Calculated properties

HgP<sub>2</sub> (space group Pna2<sub>1</sub>), under uniaxial strain of +1.5% in the [001] direction
functional: PBEsol
ε(0): 16.0

RbAg<sub>2</sub>RhF<sub>6</sub> (space group R-3)
functional: r2SCAN
ε(0): 6.1

rock-salt CaO
functional: r2SCAN+D4
ε(0): 13.8
measured: static permittivity = 11.95 (298 K)

orthorhombic YAlO<sub>3</sub>, biaxially strained by -2.4% in the (001) plane, cell otherwise fixed
functional: r2SCAN
ε(0): 15.3
measured: unstrained YAlO3 (Pnma): static permittivity = 16 (298 K)

ReO3-type AlF<sub>3</sub>
functional: r2SCAN
ε(0): 4.6
measured: AlF3 (R-3c): static permittivity = 6

SrGeS2 (space group Pm)
functional: PBEsol
remark: doubtful
ε(0): 25.2

vacancy-ordered double perovskite Cs<sub>2</sub>TiCl<sub>6</sub>
functional: PBEsol
ε(0): 6.9

SrBa2PbTeSe3 (space group Pm)
functional: PBEsol
ε(0): 24.7

AlGa3O4 (space group C2)
functional: r2SCAN
ε(0): 15.8

NaAg<sub>3</sub>ZrSe<sub>4</sub> (space group P-43m), biaxially strained by +2% in the (111) plane, cell otherwise fixed
functional: PBEsol
ε(0): 7.7

MgCd<sub>3</sub>SeTe<sub>3</sub> (space group Pmm2)
functional: r2SCAN
ε(0): 9.7

YNbO4 (space group Cmcm)
functional: r2SCAN
ε(0): 10.1

B<sub>3</sub>As<sub>2</sub>Sb (space group Imm2), (010) plane strained biaxially by +2.4%
functional: PBEsol
remark: doubtful
ε(0): 11.1

Ag<sub>3</sub>NbS<sub>3</sub>Se (space group R3m)
functional: PBEsol
ε(0): 5.9

Ga<sub>2</sub>Al<sub>2</sub>BP<sub>5</sub> (space group R3m)
functional: r2SCAN
remark: doubtful
ε(0): 10.4

BAl<sub>4</sub>As<sub>5</sub> (space group I-4)
functional: PBEsol
ε(0): 12.1

K<sub>3</sub>H<sub>3</sub>BrCl<sub>2</sub>I<sub>3</sub> (space group P1)
functional: r2SCAN
ε(0): 5.1

AlGa<sub>3</sub>P<sub>2</sub>Sb<sub>2</sub> (space group C2), biaxially strained by -3% in the (100) plane, cell otherwise fixed
functional: PBEsol
remark: doubtful
ε(0): 14.2

Mg2Zn3Te5 (space group I-4m2), +0.75% uniaxial strain along [110]
functional: r2SCAN
ε(0): 9.2

Na<sub>2</sub>LaScSeS<sub>3</sub> (space group Pm), (010) plane strained biaxially by +2%
functional: r2SCAN
ε(0): 19.2

Mg<sub>2</sub>TiGeO<sub>6</sub> (space group C2/m), fixed Mg<sub>2</sub>SiGeO<sub>6</sub> cell
functional: PBEsol
remark: doubtful: two programs disagree under PBEsol
ε(0): 92.5

NaNCO (space group R-3), on the lattice of AgNCO
functional: PBEsol
ε(0): 3.8

NaHClBr (space group Cm), (100) plane strained biaxially by +1.5%
functional: PBEsol
ε(0): 7.8

Ba2ZrSnO6 (space group Fm-3m), at 1.5 GPa
functional: r2SCAN
ε(0): 23.4